VNbC2 [P4/mmm], on the lattice of TaNbC2 | DFT (PBEsol) | density of states within about 0.2 eV of the Fermi level 0.593 states/eV per atom | mean Fermi velocity 4.546 10⁵ m/s | shear modulus (Hill average) 172.7 GPa | Young's modulus (Hill average) 409.8 GPa | elastic constant C11 447.5 GPa | elastic constant C12 120.5 GPa
Ru3Ir5 [Amm2], +1.2% biaxial strain in the (001) plane | r2SCAN meta-GGA (remark: doubtful: the k-mesh, or the interpolation on it, may be too coarse) | density of states within about 0.2 eV of the Fermi level 0.976 states/eV per atom
orthorhombic RuB2, -2.4% uniaxial strain along [100], other dimensions held | DFT-LDA | density of states within about 0.2 eV of the Fermi level 0.200 states/eV per atom
Cu2TlSe2 [I4/mmm], -2.4% biaxial strain in the (100) plane | LDA (VWN) | density of states within about 0.2 eV of the Fermi level 0.466 states/eV per atom
Fe2BiCl, sheet | DFT (PBE) | density of states within about 0.2 eV of the Fermi level 0.464 states/eV per atom | spin polarisation near the Fermi level 15.29 % | largest spin moment on one atom 2.513 μB
SrAu5 [P6/mmm], -0.75% uniaxial strain along [0001] | WC | density of states within about 0.2 eV of the Fermi level 0.367 states/eV per atom
rock-salt CdTe | AM05 | density of states within about 0.2 eV of the Fermi level 0.433 states/eV per atom | mean Fermi velocity 5.742 10⁵ m/s
ScPSe2Te2 [P-6m2] | PBE+D3(BJ) | density of states within about 0.2 eV of the Fermi level 0.654 states/eV per atom
CrWMoC2 [R3m] | r2SCAN meta-GGA | density of states within about 0.2 eV of the Fermi level 0.591 states/eV per atom
In2SSeTe [R3m] | optB88-vdW | density of states within about 0.2 eV of the Fermi level 0.278 states/eV per atom
TaNbCN [P63mc], -0.8% biaxial strain in the (0001) plane | DFT (PBEsol) | density of states within about 0.2 eV of the Fermi level 0.303 states/eV per atom | energy relative to the unstrained cell 2.608 meV/atom | mean in-plane stress, positive in tension -4.708 GPa
MnCoPd3Ni3 [P-4m2], +3% biaxial strain in the (100) plane | PW91 | density of states within about 0.2 eV of the Fermi level 1.048 states/eV per atom | spin polarisation near the Fermi level -62.03 % | largest spin moment on one atom 3.535 μB
TaTi4C5 [R-3m], +1.5% biaxial strain in the (0001) plane | DFT (PBEsol) | density of states within about 0.2 eV of the Fermi level 0.215 states/eV per atom | energy relative to the unstrained cell 8.189 meV/atom | mean in-plane stress, positive in tension 8.559 GPa
Ge2Ga2Te5 [R3m] | AM05 (remark: doubtful) | density of states within about 0.2 eV of the Fermi level 0.292 states/eV per atom
SiGe [P63/mmc] | MS2 | density of states within about 0.2 eV of the Fermi level 0.358 states/eV per atom | energy relative to the P3m1 structure 417.3 meV/atom
TiMnPb2Si2 [C2/m] | DFT (PBEsol) | density of states within about 0.2 eV of the Fermi level 0.697 states/eV per atom | spin polarisation near the Fermi level -26.77 % | largest spin moment on one atom 3.510 μB
Au2InSn [P4/mmm] | r2SCAN+rVV10 (remark: doubtful) | density of states within about 0.2 eV of the Fermi level 0.317 states/eV per atom
IrO2 [P42/mnm], -3% uniaxial strain along [110], other dimensions held | DFT (PBEsol) | density of states within about 0.2 eV of the Fermi level 0.451 states/eV per atom | energy relative to the unstrained cell 17.49 meV/atom | uniaxial stress, positive in tension -18.45 GPa
PdTe2 [P-3m1], at 3 GPa | DFT (PBE) | density of states within about 0.2 eV of the Fermi level 0.517 states/eV per atom
ordered Ta0.5Nb0.5Ru [P4/mmm], +0.75% biaxial strain in the (001) plane | DFT (PBEsol) | density of states within about 0.2 eV of the Fermi level 0.890 states/eV per atom | mean in-plane stress, positive in tension 2.194 GPa
MnFePtNi [Pmmm] | SCAN (remark: not the ground state) | density of states within about 0.2 eV of the Fermi level 0.817 states/eV per atom | mean Fermi velocity 3.769 10⁵ m/s | spin polarisation near the Fermi level -49.25 % | largest spin moment on one atom 3.559 μB
B1 NbC | DFT (PBEsol) | density of states within about 0.2 eV of the Fermi level 0.359 states/eV per atom | mean Fermi velocity 8.205 10⁵ m/s
CaLaFe2O6 [Fm-3m] | DFT (PBE) | density of states within about 0.2 eV of the Fermi level 0.340 states/eV per atom | spin polarisation near the Fermi level -50.68 % | shear modulus (Hill average) 86.74 GPa | Young's modulus (Hill average) 221.6 GPa | elastic constant C11 273.6 GPa | elastic constant C12 112.3 GPa
Ta2HfW2C5 [C2/m] | r2SCAN meta-GGA | density of states within about 0.2 eV of the Fermi level 0.307 states/eV per atom